Computed values

monoclinic ordered In0.5Ga0.25Al0.25P (Cm, no. 8) (biaxially strained by -1.2% in the (100) plane) was studied in DFT (PBEsol) (remark: doubtful), where its static dielectric constant equals 12.6.

monoclinic MgNaO2Rb (C2/c, no. 15) (10 GPa) was studied in DFT (PBEsol), where its static dielectric constant equals 9.3.

K2Ca2BiAs (P4mm) (-0.75% biaxial strain in the (001) plane) was studied in DFT (r2SCAN), where its static dielectric constant equals 13.7.

Ca2LaNbO6 (R-3) was studied in DFT (PBEsol), where its static dielectric constant equals 36.1. In experiments on Ca2LaNbO6 (P21/c), the static permittivity is 20.6 (ceramic, at 9.4 GHz).

SrPdH6 (R-3m) (on the lattice of SrNiH6) was studied in DFT (PBEsol), where its static dielectric constant equals 13.5.

Within DFT (r2SCAN), tetragonal Na2Se4SiZn (I-4, no. 82) is found to have a static dielectric constant of 9.0.

hexagonal LuNaO2 (P6_3/mmc, no. 194) (uniaxial strain ∥ [1-100]: -1%) was studied in DFT (PBEsol), where its static dielectric constant equals 14.7.

Within r2SCAN+D3(BJ), magnesium aluminium oxide spinel (+2.4% uniaxial deformation along [111], cell otherwise fixed) is found to have a static dielectric constant of 8.2. Experiment gives unstrained MgAl2O4 (spinel, Fd-3m) a static permittivity of 8.18.